First-principles data

- amorphous Si3N4 with surface densities of 4.3 NH2 and 4.3 NH per nm², reaction MoOF4 → MoOF3* + F*, 1.16 nm² cell, gas at 10 Pa: transition-state theory on HSE06-D3(BJ)//r²SCAN+rVV10 (remark: r2SCAN+rVV10 missed its lab check on sticking probabilities; an electron probably moves on adsorption; its edge-sharing tetrahedra may be unusually reactive; one patch of a glass that a learned potential made; other bonds change too; the product can fall back, so it assumes a further step that takes 1 s; the slab has a lower form; with estimated vibrations) common logarithm of the net per-site reaction rate in s⁻¹ at 150 °C, competition from other reactions ignored -1.5, common logarithm of the net per-site reaction rate in s⁻¹ at 250 °C, competition from other reactions ignored 1.2, common logarithm of the net per-site reaction rate in s⁻¹ at 350 °C, competition from other reactions ignored 2.2, common logarithm of the net per-site reaction rate in s⁻¹ at 450 °C, competition from other reactions ignored 1.3
- SiOCH, modeled as methylated amorphous SiO2 with 2.8 Si-CH3 and 1.4 OH per nm², reaction Ru(tmm)(CO)3 → Ru(tmm)(CO)2* + CO (Ru(tmm)(CO)3 = tricarbonyl(trimethylenemethane)ruthenium) at a full inhibitor layer of butyltrihydroxysilane (bound by Si(nBu)(OH)3 → SiC4H11O3* + H*; 2.8 per nm²), less one molecule per cell,, 1.45 nm² cell, gas at 10 Pa: transition-state theory on optB88-vdW//r²SCAN+rVV10 (remark: not checked against measurements; from a constrained structure, not a true saddle; one patch of a glass that a learned potential made; the slab may have a lower form; with estimated vibrations) common logarithm of the net per-site reaction rate in s⁻¹ at 150 °C, competition from other reactions ignored -13.2, common logarithm of the net per-site reaction rate in s⁻¹ at 250 °C, competition from other reactions ignored -10.8, common logarithm of the net per-site reaction rate in s⁻¹ at 350 °C, competition from other reactions ignored -9.1
- amorphous Al2O3 with 7.2 OH/nm², reaction [C2H3O2]* + WCl5 → Cl* + [C2H3O2]WCl4* at a full inhibitor layer of acetic acid (bound by AcOH + OH* → C2H3O2* + H2O; 5.4 per nm²), less one molecule per cell,, 1.11 nm² cell, gas at 10 Pa: transition-state theory on rev-vdW-DF2//r²SCAN+rVV10 (remark: not checked against measurements; from a constrained structure, not a true saddle; one patch of a glass that a learned potential made; the product can fall back, so it assumes a further step that takes 1 s; the reference layer relaxed to a lower form; the slab has a lower form; with estimated vibrations) common logarithm of the net per-site reaction rate in s⁻¹ at 250 °C, competition from other reactions ignored -13.2, common logarithm of the net per-site reaction rate in s⁻¹ at 400 °C, competition from other reactions ignored -13.5, common logarithm of the net per-site reaction rate in s⁻¹ at 550 °C, competition from other reactions ignored -13.6
- bare (110) face of tungsten, reaction Mo(PhEt)2 → C16H19Mo* + H* (by C-H scission; Mo(PhEt)2 = bis(ethylbenzene)molybdenum) at a full inhibitor layer of butylphosphonic acid (bound by BuPO3H2 → PC4H10O3* + ½ H2; 5.4 per nm²), less one molecule per cell,, 1.48 nm² cell, gas at 10 Pa: transition-state theory on rev-vdW-DF2//r²SCAN+rVV10 (remark: not checked against measurements; an unconfirmed saddle; assumes that the H is carried off; the reference layer relaxed to a lower form; with estimated vibrations) common logarithm of the net per-site reaction rate in s⁻¹ at 150 °C, competition from other reactions ignored -24.7, common logarithm of the net per-site reaction rate in s⁻¹ at 250 °C, competition from other reactions ignored -20.6, common logarithm of the net per-site reaction rate in s⁻¹ at 350 °C, competition from other reactions ignored -17.7
- bare (0001) face of ruthenium, reaction HfCl4 → HfCl4* (between the inhibitors) at a full inhibitor layer of pivalic acid (bound by tBuCOOH → C5H9O2* + ½ H2; 3.8 per nm²), less one molecule per cell,, 1.57 nm² cell, gas at 10 Pa: transition-state theory on r²SCAN+rVV10 (remark: not checked against measurements; from a constrained structure, not a true saddle; other bonds change too; the inhibitors move aside, over an unknown barrier; the top may be a constrained point on the way into the layer; with estimated vibrations) common logarithm of the net per-site reaction rate in s⁻¹ at 150 °C, competition from other reactions ignored -0.5, common logarithm of the net per-site reaction rate in s⁻¹ at 250 °C, competition from other reactions ignored -0.3, common logarithm of the net per-site reaction rate in s⁻¹ at 350 °C, competition from other reactions ignored -0.2
- amorphous HfO2 with 6.7 OH/nm², reaction O-[C6H11]* + Ru(EtCp)2 → O-Ru(EtCp)* + [C6H11]EtCp (Ru(EtCp)2 = bis(ethylcyclopentadienyl)ruthenium) at a full inhibitor layer of 3-hexyne (bound by hexyne + H* → C6H11*; 2.5 per nm²), less one molecule per cell,, 1.19 nm² cell, gas at 10 Pa: transition-state theory on rev-vdW-DF2//r²SCAN+rVV10 (remark: not checked against measurements; crowded by its periodic images; one patch of a glass that a learned potential made; with estimated vibrations) common logarithm of the net per-site reaction rate in s⁻¹ at 150 °C, competition from other reactions ignored -31.2, common logarithm of the net per-site reaction rate in s⁻¹ at 250 °C, competition from other reactions ignored -25.6, common logarithm of the net per-site reaction rate in s⁻¹ at 350 °C, competition from other reactions ignored -21.8